Calculated properties

Calculations on a (100)-oriented orthorhombic LaPt2Ge surface (Pnma) (3.8 Å thick) with HSE06 (remark: doubtful: it includes the strain energy of another functional's geometry) yield a surface energy of 1.2 J/m².